First-principles data

At the r2SCAN level, WMoGe$_2$Si$_2$ [#123] shows a basal-plane ρλ of 60.01 10⁻¹⁶ Ω m², a ρ × λ parallel to the c axis of 47.34 10⁻¹⁶ Ω m², a Poisson's ratio (Voigt–Reuss–Hill average) of 0.162, a longitudinal sound velocity v$_l$ (polycrystalline) of 6.847 km/s, a S-wave velocity of the polycrystalline material of 4.347 km/s and a Debye temperature derived from elastic moduli of 587.7 K.